Calculated properties

compound & space group & system & theory & remark & electron affinity [eV] & measured \\
\hline
zinc metagermanate ilmenite (11-20) & - & 5.0 Å thick film & vdW-DF & - & 4.82 & - \\
MgAl2N2 (11-20) & No. 166 & 9.1 Å thick film & HSE06 & - & 2.90 & - \\
wurtzite magnesium telluride (10-10) & - & 4.0 Å thick film & LDA & - & 3.36 & - \\
MoSeTe & No. 8 & 2D sheet, 1 ML & PBE+D3(BJ) & - & 3.65 & - \\
sodium carbide (110) & No. 142 & 9.5 Å thick film & PBE0@PBE & - & 0.91 & - \\
theta-Al2O3 & C2/m & (100) surface, 17.4 Å film & revPBE & - & 2.37 & Al2O3 (amorphous): electron affinity = 3 eV \\
marcasite-type ruthenium ditelluride (010) & No. 58 & 16.0 Å thick film & r2SCAN & - & 4.62 & - \\
In3P2Sb (010) & No. 44 & 12.9 Å thick film & PBEsol & - & 4.14 & - \\
anti-CdCl2-type cesium oxide (11-20) & - & 6.2 Å thick film & SCAN & - & 1.26 & Cs2O (R-3m): electron affinity = 0.6 eV (n-type) \\
GaAlN2 & R-3m & (11-20) surface, 8.9 Å film & LDA & - & 4.62 & - \\
ordered Hf0.5Zr0.5O2 (100) & No. 119 & 4.0 Å thick film & HSE06@PBE & - & 2.23 & - \\
GeSb2S2Te2 & No. 160 & 2D sheet, 2 layers thick & rev-vdW-DF2 & doubtful & 6.17 & - \\